{"compound": "Rb3Tl3CaCl8", "space_group": "R-3m, rhombohedral", "method": "r2SCAN+rVV10", "nearest-neighbour Ca–Cl distance [Å]": 2.75, "nearest-neighbour Tl–Cl distance [Å]": 3.18, "nearest-neighbour Rb–Cl distance [Å]": 3.22}
{"compound": "Zr3NiRh2Ga3", "space_group": "P-62m, hexagonal", "method": "DFT (r2SCAN)", "nearest-neighbour Ni–Ga distance [Å]": 2.48, "nearest-neighbour Rh–Ga distance [Å]": 2.69, "nearest-neighbour Zr–Rh distance [Å]": 2.76}